Computed values

ordered Ta$_{0.75}$Nb$_{0.25}$C (Pm-3m, #221)
functional: DFT-PBEsol
formation enthalpy: -0.67 eV per atom

TaTi (010) surface (Cmmm, #65), 13.9 Å thin film
functional: DFT-PBE
surface energy: 2.05 J/m2

low cristobalite (silicon dioxide), (001) facet, 8.9 Å thin film
functional: DFT (LDA)
ionisation energy: 8.39 eV
lab value: SiO2 (amorphous): ionisation energy 9.4 eV

boron nitride (P-6m2, #187), nanosheet, 3 layers thick
functional: non-SCC DFTB+LJ (tight binding)
hole effective mass m$_{h}$* harmonically averaged over directions: 0.655 mₑ